Computed values

a-InGaZnO4, Zn atom (bonded to 5 O; 2.66 Å from the defect) at interstitial H (charge -1; as a hydroxyl; nearest metals Ga at 2.3 Å, Ga at 2.4 Å, Zn at 2.4 Å, In at 2.6 Å and Zn at 2.7 Å) / LAK on r2SCAN geometries (remark: such values missed their lab check; a learned potential made the glass; it may ionize in a larger cell; metals trap two of the electrons, and in HSE06 such forms are almost never as stable as charge +1; includes a lasting rearrangement of the glass) / ⁶⁷Zn C_Q 22.6 MHz